Crystal; System; Method; Thickness excluding van der Waals radii [Å]; Average of the 7 shortest interatomic distances from the doping site [Å]; Relative change in area per atom [%]
Ta₂PdS₆; W_Ta in a sheet, 16.7% W; PBEsol; 3.665; 2.445; -0.793